Computed values

Q: What does DFT (LDA) give for NbTaSe8ICl [P1] (remark: doubtful: it includes the strain energy of another functional's geometry)?
A: The energy of mixing from Ta2Se8ICl and Nb2Se8ICl in the P1 structure is -0.366 meV/atom.